Calculated properties

formula & symmetry & system & functional & remark & result \\
\hline
Cu4Ge2HgMnTe8 & Amm2 & - & GAM & doubtful: it includes the strain energy of another functional's geometry & energy of formation -0.03 eV/atom \\
Hf2PdSb3 & P-4m2 & platinum-for-palladium substitution (Pt_{Pd}), site fraction 1/4 & DFT-PBEsol & - & substitution energy -0.18 eV \\
Cs2AgAuF6 & I4/mmm & - & DFT-r2SCAN & - & hole mass (harmonic mean over directions) 1.065 m_e \\
Ca2PPt & Amm2 & - & DFT-r2SCAN & - & lattice constant a 4.319 Å; lattice constant b 4.323 Å; lattice constant c 9.826 Å; density 5.543 g/cm³; mean distance to the nearest neighbour 2.650 Å; shortest distance between two atoms 2.395 Å \\
F2O6P2Zr & P-3m1 & two-dimensional structure, 1-layer-thick film & r2SCAN+D3(BJ)-ATM & - & electron affinity 3.41 eV \\
MgTa4Rh5 & P4/mmm & neutral Rh-on-Mg antisite, 40-atom cell & DFT-PBEsol & - & density of states within about 0.4 eV of the Fermi level 0.850 states/eV per atom \\
Al3Ir & Pnma & - & sX-LDA & - & calculated band gap 0.00 eV \\
FeIr2Rh & I-4m2 & (100) surface, thickness t = 3.8 Å & BEEF-vdW & - & density of states within about 0.2 eV of the Fermi level 1.161 states/eV per atom; spin polarisation near the Fermi level -5.30 %; largest spin moment on one atom 3.078 μB \\
Ag2Ba4Ga & R-3m & platinum-for-silver substitution (Pt_{Ag}), site fraction 1/8 & DFT (LDA) & doubtful: it includes the strain energy of another functional's geometry & substitution energy -1.25 eV \\
C2Hf3N3Zr2 & I4mm & (110) surface, thickness t = 4.6 Å & DFT-PBEsol & doubtful: the k-mesh, or the interpolation on it, may be too coarse & work function 2.65 eV \\
Ga2HfTi2 & P4/mbm & (100) surface, thickness t = 7.2 Å & PBEsol+DMFT & - & largest lasting moment of a d shell in the paramagnet 0.375 μB; largest instantaneous moment of a d shell 1.710 μB; mass enhancement of the quasiparticles 1.183 \\
C3Hf2N4Zr5 & Cm & neutral missing zirconium atom (V_{Zr}) (site 1 of 5), supercell size: 42 atoms & DFT-r2SCAN & - & mean outward shift of the defect site's first shell of neighbours 0.123 Å; largest shift of a host atom 0.132 Å \\
AgAl3 & P4/nmm & (100) surface, thickness t = 12.9 Å & DFT-PBEsol & - & work function 4.19 eV \\
BaSrIr2O6 & P3m1 & - & DFT-PBEsol & - & volume 14.3 Å³/atom \\
orthorhombic PdSn & - & (110) surface, thickness t = 8.3 Å & r2SCAN+SOC & - & density of states within about 0.2 eV of the Fermi level 0.444 states/eV per atom \\
CuMgSe4Zn2 & I-42m & (100) surface, thickness t = 14.0 Å & SOGGA & - & work function 5.17 eV \\
Al2IrSc & Cmcm & - & SevenNet-0 (machine-learned potential) & - & bulk modulus 108 GPa \\
S3SeTe5Y6 & Cm & - & MACE-MPA-0+D3(BJ) (machine-learned potential) & - & bulk modulus 25 GPa \\
Mg4AgCu & I422 & - & EAM (force field) & doubtful: it relaxed to a cell whose proportions differ from the given one's by over 8% & volume 20.8 Å³/atom \\
As2Au3La & P-1 & (100) surface, thickness t = 8.4 Å & MS1 & - & work function 3.64 eV \\
Ag2Au6Sn & Immm & - & DFT-PBEsol & - & volume 17.5 Å³/atom \\
Hf3S2SeTaTe5 & Pm & - & r2SCAN+D3(BJ) & - & mean distance from Se to its 3 nearest neighbours 2.625 Å; mean distance from Te to its 3 nearest neighbours 2.852 Å \\
Sr4Cu3Ga & Pmm2 & neutral Sr vacancy (next to 6 Cu, 1 Ga and 6 Sr), 32-atom cell & vdW-DF2 & - & density of states within about 0.4 eV of the Fermi level 0.641 states/eV per atom \\
VCo5 & Cmmm & - & DFT (LDA) & doubtful: it includes the strain energy of another functional's geometry & energy of formation -0.12 eV/atom \\